Calculated properties

Crystal  Symmetry  Case  Functional  Remark  Conduction-band effective mass [m0]
ordered Ga₀.₅Al₀.₅P₀.₃₇₅As₀.₆₂₅  Pm, No. 6  -  r²SCAN  -  0.19
TiZrO4  R-3m  at 5 GPa  GGA-PBEsol  -  1.50
potassium silver indium sulfide (KAgIn₂S₄)  I4̄, No. 82  -  LDA  -  0.15
PbAl2HfO6  P4/mmm  -  GGA-PBEsol  -  0.48
lead zinc sulfide (PbZnS₂)  P3m1, No. 156  -  GGA-PBE  -  0.45
MoSeTe  P3̄m1, No. 164  biaxial ε∥ = +2.4%, (0001) plane  rev-vdW-DF2  doubtful  0.83
ordered CuIn₀.₅Ga₀.₅O₂  P3̄m1, No. 164  -  PBE+U  -  0.38
InB7N8  Cmm2  at 4 GPa  r2SCAN+rVV10  -  0.83
Pb2ZrSnO6  P4/mmm  at 4 GPa  LDA  -  0.26
lead cadmium iodide (PbCdI₄)  R3̄m, No. 166  -  r2SCAN+rVV10  -  0.45
Sc₂Al₃B₃N₈  Pm, No. 6  -  mBJ  -  1.72
ordered Ge₀.₂₅Si₀.₇₅O₂  P3, No. 143  biaxial ε∥ = -0.5%, (0001) plane  GGA-PBEsol  -  1.36
zirconium orthogermanate (ZrGeO₄)  Pmn2₁, No. 31  -  GGA-PBEsol  -  0.39
ordered PbZr₀.₅Hf₀.₅O₃  R3m, No. 160  uniaxially strained by -0.8% along [0001]  LDA  -  0.32
PbGeO2  P4/nmm  -  WC  -  0.32
zinc tungsten oxide (ZnWO₄)  P2/c, No. 13  biaxial ε∥ = -2%, (100) plane  GGA-PBE  -  1.30
InSc3AlN5  R3m  -  GGA-PBE  -  0.48
ordered Sn₀.₂₅Ge₀.₂₅Si₀.₅O₂  P3, No. 143  biaxial ε∥ = +2.4%, (0001) plane  GGA-PBE  -  0.66
ordered W₀.₅Mo₀.₅S₁.₂₅Se₀.₇₅  -  2D form, +1.2% in-plane uniaxial strain perpendicular to the shortest lattice vector  optB88-vdW  -  0.44
cubic lanthanum aluminium oxide  Pm3̄m, No. 221  uniaxially strained by -2% along [110]  SCAN  -  0.53
barium strontium tantalum oxide (Ba₃SrTa₂O₉)  P3̄m1, No. 164  biaxial ε∥ = +2%, (112̄0) plane  LDA  -  0.66
HfPbGeSiO₈  P1̄, No. 2  -  LDA  -  0.36
potassium lithium bismuth oxide (KLi₆BiO₆)  R3̄m, No. 166  uniaxially strained by +1.5% along [11̄00]  GLLB-SC  -  0.66
strontium hafnium tin oxide (Sr₃Hf₂SnO₉)  P3̄m1, No. 164  biaxial ε∥ = +0.8%, (0001) plane  GGA-PBEsol  -  0.37
Al₃PAs₂  P3m1, No. 156  -  GGA-PBEsol  -  0.31
tetragonal bismuth(III) oxychloride  -  -  WC  -  0.37
CaAl2ZrO6  R32  -  GGA-PBE  -  1.53
ordered Ge₂.₅Si₀.₅N₄  Pm, No. 6  uniaxially strained by +1% along [010]  LDA  -  0.32
cubic Rb₂AgSbCl₆  -  biaxial ε∥ = +2.4%, (111) plane  r2SCAN+D3(BJ)  -  0.37
Zr₂TiGeO₈  Cm, No. 8  P = 10 GPa  LAK  -  2.29
zinc hafnium tin oxide (Zn₂HfSnO₆)  R3, No. 146  under biaxial strain of +2.4% in the (112̄0) plane, other dimensions fixed  GGA-PBEsol  -  0.29
HgBe2SeTe2  Imm2  -  GGA-PBEsol  -  0.23